First-principles data

PBE0 gives Si<sub>3</sub>As<sub>4</sub> (space group P-43m) (on the lattice of Ge3As4) a computed smallest direct gap of 1.886 eV.

mBJ predicts that Zr<sub>2</sub>Co<sub>2</sub>PSb (space group R3m) has a computed smallest direct gap of 1.080 eV.

PW91 predicts that TiO<sub>2</sub> (space group P4<sub>1</sub>2<sub>1</sub>2) (at 4.5 GPa) (remark: doubtful: it includes the strain energy of another functional's geometry) has an enthalpy relative to the Fd-3m structure of -165.1 meV/atom.

GGA-PBEsol gives Ag3PS4 (space group Pmn21) an electron effective mass of 0.19 m_e.

GGA-PBEsol gives GdRu<sub>4</sub>Ga<sub>8</sub> (space group I4/mmm) (+1.5% biaxial strain in the (001) plane) a density of states within about 0.4 eV of the Fermi level of 0.764 states/eV per atom, a spin polarisation near the Fermi level of -0.07 %, a largest spin moment on one atom of 6.785 μB, an energy relative to the unstrained cell of 4.749 meV/atom and a mean in-plane stress, positive in tension of 2.952 GPa.

HSE06@PBE predicts that spinel MgGa<sub>2</sub>O<sub>4</sub> (space group Fd-3m) (at 3 GPa) has a computed smallest direct gap of 5.156 eV.

GGA-PBE gives Pd<sub>5</sub>NiTe<sub>6</sub> (space group P-3m1) (-1.5% uniaxial strain along [0001]) a volume of 21 Å³/atom.

GGA-PBE gives TiTaSi<sub>2</sub> (space group R-3m) (+2% biaxial strain in the (0001) plane) a strain normal to the (0001) plane of -3.208 %.

r²SCAN predicts that Hg5S4Se (space group Cm) (remark: doubtful) has a formation energy of -0.2 eV/atom.

r²SCAN predicts that GaAlN2 (space group P4/mmm) (on the lattice of ScAlN2) has an elastic constant C33 of 187.4 GPa and an elastic constant C44 of 232.8 GPa.

optB88-vdW predicts that NiAs-type NiBi (space group P63/mmc) (-1% uniaxial strain along [0001]) has a volume of 20 Å³/atom.

HSE06@PBE predicts that Na<sub>6</sub>S<sub>5</sub>O (space group P31m) (-0.5% biaxial strain in the (0001) plane) has a computed band gap of 2.1 eV.